+1.5% strained NC-Si-O-Si(O)-Br surface dimer
functional: VASP (PBE, half hole)
N 1s core-level shift: -1.00 eV
right-atom Si 2p BE shift: 1.87 eV

−1%-strained, O-bridged dimer structure HO–Si–O–Si–CN
functional: VASP (PBE, half hole)
N 1s core-level shift: -0.79 eV
Si 2p CLS (left atom): 1.44 eV
right-atom Si 2p BE shift: 1.53 eV

−1% strained H3C-Si-O-Si(NH)-H surface dimer
functional: VASP (PBE, initial state)
N 1s core-level shift: -0.15 eV
right-atom Si 2p BE shift: 0.44 eV